Calculated properties

HSE run on KLaW2O8 (I-4) finished: calculated band gap = 5.63 eV
r²SCAN run on SrHg₃Ti₄O₁₂ (P6₃/mcm) finished: volume = 13.8 Å³ per atom
r²SCAN run on Li2ZnGa (F-43m) finished: width of the clear window above the lowest plasmon = 0.27 eV, width of the hyperbolic range of photon energy = 0.00 eV, chroma C* = 50, lightness L* = 72, redness a* = 48, yellowness b* = 15
HSE run on InSbS₃ (Pnma) finished: calculated least direct gap = 2.40 eV
r²SCAN+D4 run on Bi₆PoTe₂ (P3̄m1) finished: density = 9.16 g/cm³, energy above competing phases = 128 meV/atom, states at Fermi level = 0.136 per eV per atom
r²SCAN run on HfGeTe (P4/nmm), (001) surface finished: surface energy = 0.06 J/m²
r²SCAN run on LiAl₃SnSb₂ (Imm2) finished: density = 4.06 g/cm³, energy above competing phases = 46 meV/atom, cohesive energy = 3.18 eV/atom
r²SCAN+rVV10 run on Sr3BiN (P63/mmc), temperature: 300 finished: lattice thermal conductivity along c at 300 K by the Boltzmann equation in r2SCAN = 1.61 W/(m K)